Simulation summary

With harmonic transition-state theory on optB88-vdW//rev-vdW-DF2, we obtain for the reaction Rh(acac)(cod)* → Rh(CH3C(O)CHC(CH2)O)(cod)* + H* on Rh(111) precovered with 7.6 O per nm² (1.57 nm² cell, acac: acetylacetonate, cod: 1,5-cyclooctadiene) (remark: the same calculation in rev-vdW-DF2 missed its lab check on clean surfaces' barriers; the layer has a lower arrangement that the search missed; the layer rearranges into a higher form than its reference, and a lower one may exist; the search may have missed a lower arrangement of the layer; any barrier to entering the layer is left out; may be too fast, as any rise to the separated fragments isn't counted) a log10 of the probability of reaction per impinging gas molecule at 300 °C, provided the layer does not block it of 0.0.
Calculations on a complex of B substituting for Si and Y substituting for Hf in zircon-type hafnium silicate (charge -1, spin 1/2, about Cs symmetry, nucleus: Si with 4 O at 1.62 to 1.63 Å, 4.84 Å from the atom with the most spin) with r2SCAN on HSE06 geometries (remark: the isotropic part lacks core polarization) yield a ²⁹Si a_iso of 1.35 MHz and a b(²⁹Si) (A∥ = a + 2b) of -0.33 MHz.
Calculations on an H atom (neighbours In at 1.82 Å (which has 6 O), In at 2.24 Å (4 O), In at 2.26 Å (5 O); nearest O at 2.27 and 2.41 Å) at an O vacancy with one H 2.3 Å away (charge 0; as H on metal; the missing O was bonded to 3 In; the metals nearest to the vacant site are In at 1.9 Å, In at 2.1 Å, In at 2.2 Å, In at 2.9 Å and In at 3.3 Å) in a-InZnO (In:Zn = 5:1) with LAK on r2SCAN geometries (remark: not checked against measurements; a learned potential made the glass; it may ionize in a larger cell; this form is never the stable one in HSE06) yield a ¹H isotropic hyperfine parameter a of 80.5 MHz, a principal ¹H hyperfine coupling constant of least magnitude of 77.8 MHz, a principal hyperfine parameter A_ii of ¹H (second largest in magnitude) of 78.9 MHz and a largest-magnitude principal value of the ¹H hyperfine tensor of 84.6 MHz.
Calculations on a Cl atom (in Cl5Si2; bonded to Si; Cl-Si 2.23 Å) of the adsorbed product of the step O-H* + Si2Cl6 → O-Si(SiCl3)Cl2* + HCl (SiCl3 = trichlorosilyl) on hydroxyl-covered monoclinic HfO2(001) with a bridging OH density of 7.6 × 10¹⁴ cm⁻² (coverage = 0.95/nm2) with r2SCAN ΔSCF on r2SCAN+rVV10 geometries (remark: not checked against measurements; the product may have lower forms) yield a Cl 2p3/2 binding energy shift relative to Cl bonded to Si in gas-phase Si2Cl6 of -3.27 eV, an initial-state contribution to the Cl 2p3/2 core-level shift relative to Cl bonded to Si in gas-phase Si2Cl6 of -2.01 eV and a screening contribution to the Cl 2p3/2 binding energy shift with respect to Cl bound to Si in gaseous Si2Cl6 of -1.26 eV.
With LAK on r2SCAN geometries, we obtain for an O atom (bonded to 2 In and 2 Ga; 3.22 Å from the defect) at an O vacancy holding one H (charge +1; as H on metal; the missing O was bonded to 2 In and 1 Ga; nearest metals Ga at 1.9 Å, In at 2.3 Å, In at 2.6 Å, In at 3.2 Å and In at 3.4 Å) in a-InGaO (In:Ga = 2:1) (remark: such values missed their lab check; a learned potential made the glass) a nuclear quadrupole coupling constant C_Q of ¹⁷O of -2.18 MHz.
Calculations on a complex of Fe substituting for Ga and a missing Ga atom in hexagonal gallium nitride (overall spin moment 5 μB when the defect charge is -1, 6 μB when it is -2) with r2SCAN (remark: may be a broken-symmetry spin state; the spin is unsure; a lower electronic state was found; such energies were too low in their lab check) yield a vertical emission energy for radiative capture of an electron by the defect in charge state -1 of 0.41 eV, a vertical photoionisation energy for electron release from charge state -2 of 1.20 eV, a vertical optical emission energy, defect to valence band, charge -2 before capture of 1.16 eV and a vertical photoionisation energy for hole release from charge state -1 of 1.96 eV.
Calculations on the reaction Al(CH3)3* → Al(CH3)2* + CH3* on Al-terminated θ-CuAl2(001) precovered with 2.2 Me-amd per nm² (1.83 nm² cell, Me-amd: N,N'-dimethylacetamidinate) with harmonic transition-state theory on RPBE//rev-vdW-DF2 (remark: the layer has a lower arrangement that the search missed; the reactant is unbound in this method, so this means little) yield a log10(k_1/s⁻¹), forward step, T = 200 °C of 6.6, a log10(k_1/s⁻¹), forward step, T = 300 °C of 7.4 and a log10(k_1/s⁻¹), forward step, T = 400 °C of 8.0.
With r2SCAN on HSE06 geometries, we obtain for a complex of B substituting for C and Ge substituting for Si in 4H-silicon carbide in P63mc (4H polytype, charge +1, spin 1, on the hexagonal site of Si and the quasi-cubic site of C, about C1 symmetry, nucleus: C with 4 Si at 1.88 to 1.90 Å, 3.04 Å from the atom with the most spin) (remark: the ground state is unsure) a N↑ − N↓ in the atom's Voronoi cell of 0.078 electrons.
Calculations on a complex of Al substituting for Zr and H at an interstitial site in monoclinic zirconia in P21/c (charge -1, spin 1/2, about C1 symmetry, nucleus: O with 4 Zr at 2.16 to 2.28 Å, 2.18 Å from the atom with the most spin) with r2SCAN on HSE06 geometries (remark: this charge is never the stable one; the sign means little, as η is near 1) yield a C_Q(¹⁷O) of 0.42 MHz.
Calculations on dinickel silicide (Ni2Si) in Pnma (Co2Si-type phase, cell edges b < a < c, stretched along [100] with zero transverse and shear stresses) with r2SCAN yield an interatomic distance of the most elongated Ni-Si neighbor pair at 6.2% strain in tension of 3.011 Å, an interatomic distance of the most elongated Ni-Si neighbor pair at 6.6% strain in tension of 3.030 Å, an interatomic distance of the most elongated Ni-Si neighbor pair at 6.9% strain in tension of 3.046 Å, an interatomic distance of the most elongated Ni-Si neighbor pair at 7.2% strain in tension of 3.065 Å, an interatomic distance of the most elongated Ni-Si neighbor pair at 7.5% strain in tension of 3.084 Å and an interatomic distance of the most elongated Ni-Si neighbor pair at 10% strain in tension of 3.223 Å.
With DD-PBE0, we obtain for interstitial H in amorphous Ga-Zn-O with an Ga/Zn atomic ratio of 1/5 (number of atoms: 150, sample index: 2, Fermi level: CBM, reference: ½H2) (remark: a learned potential made the glass; not checked against measurements; includes a lasting rearrangement of the glass) a defect formation energy at the lowest-energy site (q = -1, OH beside two trapped electrons) of -0.50 eV.
With HSE06-D3(BJ)//r2SCAN+rVV10, we obtain for the reaction Cr(hfac)2* + F* + Hhfac(g) → Cr(hfac)3* + HF(g) at a top Cr atom (originally bonded to 5 F) on CrF3(01-12) at its fivefold site (1.27 nm² cell) (remark: not checked against measurements; a state may be metastable; crowded by its periodic images) a reaction energy of the ligand's uptake of 1.18 eV.
Calculations on a bilayer of GaSe-type GaInSe2 (Se-In-Ga-Se from the bottom) on ZrSe2 in AbC BaaB stacking (stacking listed bottom to top, anions in uppercase, layers strained to a common in-plane lattice constant) with HSE06-D3(BJ) on r2SCAN+rVV10 geometries (remark: not checked against measurements) yield a potential step (top vacuum minus bottom vacuum) of 255.5 mV.
Calculations on the reaction (CH3)2NNH2* → N(CH3)2* + NH2* on Ru(0001) precovered with 1.3 cod per nm² (1.59 nm² cell, cod: 1,5-cyclooctadiene) with harmonic transition-state theory on optB88-vdW//rev-vdW-DF2 (remark: the same calculation in rev-vdW-DF2 missed its lab check on clean surfaces' barriers; may be too fast, as any rise to the separated fragments isn't counted) yield a log10(k_1/s⁻¹), forward step, T = 200 °C of 11.4, a log10(k_1/s⁻¹), forward step, T = 300 °C of 11.8 and a log10(k_1/s⁻¹), forward step, T = 400 °C of 12.0.
Calculations on W on Hf's site next to a vacancy of Zr in HfZrO4 in Pc (polar orthorhombic phase, Hf and Zr in alternate (001) planes, charge -1, spin 1/2, about C1 symmetry, nucleus: Hf with 7 O at 2.01 to 2.29 Å, 2.12 Å from the atom with the most spin) with r2SCAN on HSE06 geometries (remark: this charge is never the stable one) yield a N↑ − N↓ in the atom's Voronoi cell of -0.010 electrons.
With r2SCAN, we obtain for the nearest metal to an H on metal at an O vacancy holding two H (charge 0) in a-GaZnO (Ga:Zn = 5:1) (remark: such values missed their lab check; a learned potential made the glass; some sites include a lasting rearrangement of the glass) an arithmetic mean of the unsigned ⁷¹Ga quadrupole couplings C_Q (eQV_zz/h) at 16 such gallium sites of 19.6 MHz, a lowest gallium-71 quadrupolar coupling magnitude C_Q across 16 sites where the atom is gallium of 9.8 MHz, a ⁷¹Ga nuclear quadrupole coupling constant C_Q (largest absolute value, 16 sites with Ga in that position) of 28.7 MHz, a 1σ site-to-site scatter of the unsigned ⁷¹Ga quadrupole coupling C_Q (e²qQ/h) for 16 sites where the atom in question is Ga of 6.1 MHz, a mean absolute ⁷¹Ga quadrupolar coupling constant C_Q for the 6 GaO_3H_1 sites of 20.6 MHz and a mean absolute ⁷¹Ga quadrupolar coupling constant C_Q for the 3 GaO_3H_2 sites of 19.0 MHz.
Calculations on the reaction Ir(MeCp)(chd)* → Ir(cyclo[CH2CHCHCHCHCH])(MeCp)* + H* on Ir(111) (chd: 1,3-cyclohexadiene) with harmonic transition-state theory on rev-vdW-DF2 (remark: this method missed its lab check on barriers; an adsorbate's ring lies on the surface, and has nearly left its metal) yield a log10 of the reverse rate constant in s⁻¹ at 300 °C, per site at unit coverages of -14.4.
Calculations on Ca migration by the vacancy mechanism in Nb4N3 in I4/mmm (on Nb's site, paired with a vacancy of Nb) with r2SCAN (remark: this method missed its lab check) yield an activation energy of diffusion at a fixed vacancy concentration of 3.47 eV.
With r2SCAN+rVV10 on rev-vdW-DF2 geometries, we obtain for an ordered monolayer of the phosphonic acid C6H7O3P (R-PO(OH)2 → RPO3* + H2, R = phenyl) on bare Ta(110) (3.72 molecules per nm², 2 per cell) (remark: not checked against measurements) a ΔE_rxn per molecule (vs uncoated surface + gas, negative if favourable) of -4.82 eV and a work function of the bare surface of 5.01 eV.
Calculations on an O atom (bonded to 3 Ga and 1 Zn; to 3 Ga without the defect; 2.39 Å from the defect) at an O vacancy (charge +2; the missing O was bonded to 2 Ga and 2 Zn; nearest metals Ga at 2.1 Å, Zn at 2.2 Å, Zn at 2.5 Å, Ga at 2.6 Å and Ga at 3.4 Å) in amorphous oxide with a metal composition of In:Ga:Zn = 1:2:1 with LAK on r2SCAN geometries (remark: such values missed their lab check; a learned potential made the glass) yield a nuclear quadrupole coupling constant C_Q of ¹⁷O of -3.93 MHz.
With r2SCAN on r2SCAN+rVV10 geometries, we obtain for a Ru atom (bonded to 4 O) of intact adsorbed RuO4 on bare InP(110) (coverage 0.68 per nm²) (remark: partly dissociated, with a bond stretched by over 18%; at best metastable, as a reacted form is lower; less sure, as electrons probably drifted into a level that the hole pulls down) a Bader atomic charge q(Ru) in the core-hole final state, hole charge counted of 1.18 e and a Bader electrons gained by the adsorbate upon core-hole creation (overestimates the charge transfer) of 0.77.
Calculations on HNMe2 adsorbed on AlN(10-10), with one OH on each top Al and one H on each top N (coverage 1.08 × 10¹⁴ cm⁻², molecular state) with ωB97M-V//r2SCAN+rVV10 (remark: not checked against measurements; the surface is metastable, as it has a lower form) yield an adsorbate binding energy E_b (more negative = stronger binding) of -0.59 eV.
Calculations on a Hf atom (bonded to 4 F, and to 2 O of the surface) of intact adsorbed HfF4 on non-crystalline SiO2 carrying 4.1 fluorine atoms per nm² of surface (coverage = 0.69/nm2) with r2SCAN on r2SCAN+rVV10 geometries (remark: one small patch, and a learned potential made the glass; the surface is metastable, as it has a lower form) yield a ground-state QTAIM charge of Hf of 2.71 e, a Bader atomic charge q(Hf) in the core-hole final state, hole charge counted of 2.98 e and a Bader electrons gained by the adsorbate upon core-hole creation (overestimates the charge transfer) of 0.16.
Calculations on the etch step Br2(g) → Br (on 1 Al) + Br (on 1 O), with the surface's O-Al formed (Br2 breaking its Br-Br bond) on clean (0001) face of α-phase Al2O3 (simulation box with 1.37 nm² in-plane area) with HSE06-D3(BJ)//r2SCAN+rVV10 (remark: not checked against measurements) yield a barrier height ΔE‡ above the adsorbed pre-reaction complex of 0.37 eV, a barrier height relative to the separated reactants of -0.37 eV and a backward activation energy E_a,b of 0.33 eV.
With r2SCAN, we obtain for a complex of H at an interstitial site and an O interstitial in β-gallium oxide in C2/m (total magnetization (μB): 1 for q = 0, 0 for q = -1, metastable minimum for q = -1) (remark: one charge is never the lowest (negative U)) a mass-weighted structural difference ΔQ = (Σ m_i ΔR_i²)^½ between charge states 0 and -1 of 3.90 amu^½ Å and a largest atom displacement on changing charge state, 0/-1 of 0.35 Å.
Calculations on the band of the symmetric C-H stretch of CH3 bonded to Si (3 modes per cell) at the reacting site after the step SiMe3(NMe2) → SiMe3* + NMe2* on bare buckled-dimer Ge(100)-p(2×2) surface (computational cell 1.3 nm² in area) with r2SCAN+rVV10 (remark: the product may have lower forms) yield an average interatomic distance in the bonds that stretch of 1.095 Å and a Cartesian force constant of the bonded pair projected onto the bond axis of 29.8 eV/Å².
With rev-vdW-DF2 on r2SCAN+rVV10 geometries, we obtain for the reaction Ga-O + CH3OH → Ga-OCH3 + H-O of one molecule with one Ga-O bond in amorphous InGaZnO4 (lowest found in a search over such bonds) (remark: the same calculation in r2SCAN+rVV10 missed its lab check on reaction energies; a learned potential made the glass; the search is unsure in glasses with a metal) an energy of the product minus that of the free molecule plus the empty glass of 0.36 eV.
Calculations on a Zn atom (bonded to 4 O; 2.42 Å from the defect) at interstitial H (charge +1; as a hydroxyl; nearest metals Zn at 2.4 Å, Zn at 2.5 Å, Zn at 2.6 Å, Ga at 2.9 Å and Zn at 3.2 Å) in amorphous oxide with a metal composition of In:Ga:Zn = 2:1:3 with HSE06 on r2SCAN geometries (remark: such values missed their lab check; a learned potential made the glass; includes a lasting rearrangement of the glass) yield a ⁶⁷Zn quadrupolar coupling constant C_Q of -11.3 MHz.
With r2SCAN, we obtain for Sn on Ti's site in rhombohedral BaTiO3 in R3m (remark: this charge state isn't settled) a distance between Sn and its nearest neighbor O in the +1 charge state of 2.06 Å and a displacement of Sn from the lattice site in charge state +1 of 0.11 Å.
With PBEsol on r2SCAN geometries, we obtain for Na_i migration in nickel disilicide (NiSi2) in Fm-3m (remark: not checked against measurements) a migration energy for three-dimensional diffusion of 2.14 eV and a solution energy at the highest saddle point, relative to bulk Na of 5.38 eV.
With HSE06, we obtain for Re on Mg's site in MgO in Fm-3m (in its lowest form at each charge) (remark: the supercell may bias an open shell's anisotropy; not checked against measurements) an elastic dipole P at charge +2, Fermi level at the valence band maximum, with P_ij = P δ_ij (positive for expansion of the host) of 6.2 eV.
Calculations on a complex of Be substituting for Ga and a missing As atom in zincblende gallium arsenide (overall spin moment 1 μB when the defect charge is -1, 0 μB when it is -2) with HISS (remark: one charge is never the lowest (negative U); the pair isn't bound at some charges; one vibration describes it poorly; such barriers missed their lab check, and real ones can be far lower) yield a ΔE_b for electron capture, q = -1 (classical, from potential energy curves along the configuration coordinate) of 0.07 eV and a ΔE_b for e⁻ capture (Marcus), initial charge state -1 of 0.02 eV.